{"formula": "(20-21) TiP-type ZrAs surface", "sg": "P63/mmc, hexagonal", "xc": "r2SCAN+rVV10", "surface energy [J/m²]": 1.5}